DFT results

| formula | space group | system | method | strain normal to the (0001) plane [%] |
|---|---|---|---|---|
| LaSeF | P63/mmc, #194 | +2% equibiaxial strain in (0001) | GGA-PBEsol | -1.660 |